Calculated properties

r2SCAN+U predicts that Sr2Mn(OH)6 (P21/c) has an RMS atomic displacement (Sr, a axis, 298 K) of 0.102 angstrom, an rms displacement of Sr along the b axis at 298 K of 0.092 angstrom, a u_rms of Sr along c at 298 K of 0.105 angstrom, an RMS atomic displacement (Mn, a axis, 298 K) of 0.101 angstrom, an rms displacement of Mn along the b axis at 298 K of 0.094 angstrom and a u_rms of Mn along c at 298 K of 0.096 angstrom.
r²SCAN predicts that Cd2MgS3 (Cmc2_1) has an RMS atomic displacement (Mg, a axis, 298 K) of 0.116 angstrom, an rms displacement of Mg along the b axis at 298 K of 0.116 angstrom, a u_rms of Mg along c at 298 K of 0.125 angstrom, an RMS atomic displacement (Cd, a axis, 298 K) of 0.126 angstrom, an rms displacement of Cd along the b axis at 298 K of 0.127 angstrom and a u_rms of Cd along c at 298 K of 0.135 angstrom.
r2SCAN+U predicts that WTi2O6 (C2/m) has an RMS atomic displacement (Ti, a axis, 298 K) of 0.077 angstrom, an rms displacement of Ti along the b axis at 298 K of 0.071 angstrom, a u_rms of Ti along c at 298 K of 0.083 angstrom, an RMS atomic displacement (W, a axis, 298 K) of 0.050 angstrom, an rms displacement of W along the b axis at 298 K of 0.053 angstrom and a u_rms of W along c at 298 K of 0.048 angstrom.
r2SCAN+U predicts that CrAlNiO4 (P4_1) has a u_rms of Ni along c at 298 K of 0.064 angstrom, a root-mean-square displacement of nickel perpendicular to the c axis at 298 K of 0.068 angstrom, a u_rms of Al along c at 298 K of 0.060 angstrom, a root-mean-square displacement of aluminum perpendicular to the c axis at 298 K of 0.061 angstrom, a u_rms of Cr along c at 298 K of 0.056 angstrom and a root-mean-square displacement of chromium perpendicular to the c axis at 298 K of 0.057 angstrom.
r²SCAN predicts that yttrium calcium oxoborate (Ca4YO(BO3)3) (Cm) has an RMS atomic displacement (B, a axis, 298 K) of 0.078 angstrom, an rms displacement of B along the b axis at 298 K of 0.081 angstrom, a u_rms of B along c at 298 K of 0.081 angstrom, an RMS atomic displacement (O, a axis, 298 K) of 0.099 angstrom, an rms displacement of O along the b axis at 298 K of 0.108 angstrom and a u_rms of O along c at 298 K of 0.102 angstrom.
r²SCAN predicts that MgGd2Na2Si4O12F2 (P2_1/c) has an RMS atomic displacement (Mg, a axis, 298 K) of 0.073 angstrom, an rms displacement of Mg along the b axis at 298 K of 0.072 angstrom, a u_rms of Mg along c at 298 K of 0.084 angstrom, an RMS atomic displacement (Si, a axis, 298 K) of 0.069 angstrom, an rms displacement of Si along the b axis at 298 K of 0.068 angstrom and a u_rms of Si along c at 298 K of 0.063 angstrom.
r²SCAN gives YHSe (P-6m2) a u_rms of Y along c at 298 K of 0.068 angstrom, a root-mean-square displacement of yttrium perpendicular to the c axis at 298 K of 0.066 angstrom, a u_rms of H along c at 298 K of 0.156 angstrom, a root-mean-square displacement of hydrogen perpendicular to the c axis at 298 K of 0.131 angstrom, a u_rms of Se along c at 298 K of 0.069 angstrom and a root-mean-square displacement of selenium perpendicular to the c axis at 298 K of 0.073 angstrom.
r2SCAN+U gives NiNd2BaO5 (Immm) an RMS atomic displacement (Ba, a axis, 298 K) of 0.157 angstrom, an rms displacement of Ba along the b axis at 298 K of 0.101 angstrom, a u_rms of Ba along c at 298 K of 0.089 angstrom, an RMS atomic displacement (Nd, a axis, 298 K) of 0.065 angstrom, an rms displacement of Nd along the b axis at 298 K of 0.064 angstrom and a u_rms of Nd along c at 298 K of 0.061 angstrom.
r²SCAN predicts that Ba3InRhO6 (R-3c) has a u_rms of O along c at 298 K of 0.082 angstrom and a root-mean-square displacement of oxygen perpendicular to the c axis at 298 K of 0.086 angstrom.
r²SCAN predicts that Sr3NaSbO6 (R-3c) has a u_rms of O along c at 298 K of 0.081 angstrom and a root-mean-square displacement of oxygen perpendicular to the c axis at 298 K of 0.088 angstrom.
r2SCAN+rVV10 gives Ta2Te3 (C2/m) an RMS atomic displacement (Ta, a axis, 298 K) of 0.095 angstrom, an rms displacement of Ta along the b axis at 298 K of 0.084 angstrom, a u_rms of Ta along c at 298 K of 0.080 angstrom, an RMS atomic displacement (Te, a axis, 298 K) of 0.095 angstrom, an rms displacement of Te along the b axis at 298 K of 0.081 angstrom and a u_rms of Te along c at 298 K of 0.091 angstrom.
r²SCAN predicts that Ni2GeSi (Pmc2_1) has an RMS atomic displacement (Ni, a axis, 298 K) of 0.078 angstrom, an rms displacement of Ni along the b axis at 298 K of 0.068 angstrom, a u_rms of Ni along c at 298 K of 0.067 angstrom, an RMS atomic displacement (Ge, a axis, 298 K) of 0.069 angstrom, an rms displacement of Ge along the b axis at 298 K of 0.069 angstrom and a u_rms of Ge along c at 298 K of 0.068 angstrom.